| Compound | Symmetry | Case | Theory | Remark | Average electron effective mass [m0] |
|---|---|---|---|---|---|
| sodium lithium zinc telluride NaLiZnTe<sub>2</sub> | P3m1, #156 | under biaxial strain of +3% in the (0001) plane, other dimensions fixed | DFT (r2SCAN) | - | 0.14 |
| trifluorosilane | P6<sub>3</sub>, #173 | under 8 GPa | TASK | doubtful | 2.74 |
| ordered Sn<sub>0.2</sub>Ge<sub>0.2</sub>Si<sub>0.6</sub> | Imm2, #44 | - | vdW-DF2 | doubtful | 0.28 |
| lithium gold iodide Li<sub>3</sub>AuI<sub>4</sub> | Amm2, #38 | - | vdW-DF3-opt1 | - | 0.23 |
| Ge<sub>4</sub>H<sub>11</sub>NO<sub>2</sub>Te | Pmn2<sub>1</sub>, #31 | - | rVV10 | - | 1.17 |
| cesium potassium cadmium arsenide CsKCd<sub>2</sub>As<sub>2</sub> | P3m1, #156 | - | MVS | - | 0.11 |
| Ga<sub>2</sub>Al<sub>4</sub>P<sub>3</sub>Sb<sub>3</sub> | P-4m2, #115 | (001) plane strained biaxially by -1.2% | rMGGAC | doubtful | 0.29 |
| francium potassium gallium chloride Fr<sub>2</sub>KGaCl<sub>6</sub> | Fm-3m, #225 | - | SCAN | - | 0.56 |
| lanthanum oxyorthosilicate | C2/c, #15 | under biaxial strain of +3% in the (001) plane, other dimensions fixed | HSE12s | - | 0.64 |
| trigonal Se | P3121 | +4.5% shear strain between [11-20] and [0001] | DFT (PBEsol) | - | 0.29 |
| magnesium pyrovanadate | P-1, #2 | (001) plane strained biaxially by +3% | DFT (r2SCAN) | doubtful | 5.77 |
| C<sub>7</sub>H<sub>4</sub>Br<sub>2</sub>O | P2<sub>1</sub>/m, #11 | - | DFT-LDA | - | 5.82 |